* La2NiPd3Zn3Ge3 [P3m1]: DFT-PBE (remark: doubtful: it includes the strain energy of another functional's geometry) energy of mixing from La2Pd4Zn3Ge3 and La2Ni4Zn3Ge3 in the P6/mmm structure 9.009 meV/atom